Task: estimate the MACE-MPA-0 (machine-learned potential) result for V3Nb2HfN6 in P312.
Answer: shear modulus (Hill average) 107.4 GPa, Young's modulus (Hill average) 285.2 GPa, elastic constant C11 410.2 GPa, elastic constant C12 178.7 GPa, elastic constant C13 210.6 GPa and elastic constant C33 471.3 GPa

Task: estimate the MACE-MPA-0 (machine-learned potential) result for ordered Sr0.5Ca1.5Bi3 in C2.
Answer: shear modulus (Hill average) 13.93 GPa, Young's modulus (Hill average) 36.90 GPa, highest zone-centre vibration of the computed cell 145.9 cm⁻¹, energy of mixing from Ca2Bi3 and Sr2Bi3 in the Immm structure 1.029 meV/atom, Poisson's ratio (Hill average) 0.324 and longitudinal speed of sound in a polycrystal 2.760 km/s

Task: estimate the SevenNet-l3i5 (machine-learned potential) result for Ir3Ti2Sr in P4/mmm.
Answer: shear modulus (Hill average) 33.07 GPa, Young's modulus (Hill average) 91.70 GPa, elastic constant C11 156.9 GPa, elastic constant C12 119.9 GPa, elastic constant C13 110.2 GPa and elastic constant C33 231.4 GPa

Q: What does PET-OMat-S (machine-learned potential) give for HgSc2Se4 in P-42m?
A: The shear modulus (Hill average) is 7.90 GPa, the Young's modulus (Hill average) is 21.38 GPa, the elastic constant C11 is 30.89 GPa, the elastic constant C12 is 22.83 GPa, the elastic constant C13 is 19.88 GPa and the elastic constant C33 is 31.31 GPa.